TaVN<sub>2</sub> (P-6m2), biaxially strained by -2% in the (0001) plane; r2SCAN; lattice parameter along the a axis 2.801 Å; unit cell dimension c 5.561 Å; crystallographic density D<sub>x</sub> 11.42 g/cm³; average distance from each atom to its closest neighbor 2.105 Å; min. V–1NN distance 2.077 Å; largest V–ligand distance in the first coordination shell 2.077 Å
Mg<sub>5</sub>ZnO<sub>6</sub> (C2/m); PBE+D3; computed smallest direct gap 3.761 eV
TaMoN<sub>2</sub> (P6<sub>3</sub>/mmc), biaxially strained by +1.5% in the (10-10) plane; PBE; D(E) averaged from about 0.2 eV below to about 0.2 eV above E<sub>F</sub> 0.282 states/eV per atom; strain-induced change in total energy 10.79 meV/atom; avg. in-plane stress (+ = tension) 10.91 GPa
In<sub>4</sub>PAs<sub>3</sub> (P3m1); HSE06; computed band-gap energy 0.41 eV